1. Al₇BN₈ in Cm, no. 8, C at an interstitial site, alloy with ordered site occupancies: DFT-r2SCAN (remark: the spin is unsure; a lower state may be missing) local moment on the C atom (charge +1, in its PAW sphere) 0.37 μB